Simulation summary

Formula  Symmetry  Functional  Result
rhombohedral Cd<sub>2</sub>Hg<sub>2</sub>ZnSe<sub>5</sub>  #160  r2SCAN0  calculated electronic band gap 1.5 eV
tetragonal PtPdAgSi  #99  PET-OMat-S (machine-learned potential)  compression modulus 139 GPa
hexagonal SiGe  #187  LDA  atomic volume 21 A^3/atom
Au3Li  P4/mmm  PBEsol  room-temperature resistivity 4 micro-ohm cm